Calculated properties

compound & symmetry & system & method & remark & result \\
\hline
β-Si$_3$N$_4$ & - & antisite Si on the N sublattice, charge 0, spin 1/2, on the N site with 3 Si at a mean 1.73 Å, about C3h symmetry, nucleus: N with 3 Si at 1.73 Å, 5.78 Å from the atom with the most spin, mean of 2 alike & DFT-HSE06 & this charge is never the stable one & isotropic ¹⁴N hyperfine coupling a 0.55 MHz; axial ¹⁴N hyperfine coupling b (A∥ = a + 2b) 0.23 MHz; quadrupole coupling eQVzz/h of ¹⁴N -2.31 MHz; field-gradient asymmetry η 0.00; net spin on the atom (in its Voronoi cell) 0.004 electrons; net p spin on the atom (in its PAW sphere) 0.002 electrons \\
wurtzite AlN & P6$_3$mc & N monovacancy, charge +2, spin 1/2, about C3v symmetry, nucleus: N with 4 Al at 1.82 to 1.93 Å, 3.17 Å from the atom with the most spin, mean of 3 alike & r2SCAN on HSE06 geometries & in a test radical the isotropic part was over 25% off the all-electron value & isotropic ¹⁴N hyperfine coupling a 2.83 MHz; axial ¹⁴N hyperfine coupling b (A∥ = a + 2b) 1.03 MHz \\
Si2N2O & Cmc21 & Zn on Si's site, charge -1, spin 1/2, about C1 symmetry, nucleus: N with 2 Si at 1.73 Å and 1 Zn at 2.03 Å, with the most spin & r2SCAN on HSE06 geometries & in a test radical the isotropic part was over 25% off the all-electron value & isotropic ¹⁴N hyperfine coupling a 45.2 MHz; axial ¹⁴N hyperfine coupling b (A∥ = a + 2b) 34.2 MHz \\
wurtzite GaN & P63mc & interstitial Fe, charge +1, spin 3/2, about C3v symmetry, nucleus: N with 4 Ga at 1.94 to 2.09 Å and 1 Fe at 2.11 Å, 2.11 Å from the atom with the most spin, mean of 3 alike & DD-PBE0 on HSE06 geometries & - & isotropic ¹⁴N hyperfine coupling a 4.03 MHz; axial ¹⁴N hyperfine coupling b (A∥ = a + 2b) 0.43 MHz; quadrupole coupling eQVzz/h of ¹⁴N 0.47 MHz; net spin on the atom (in its Voronoi cell) 0.034 electrons \\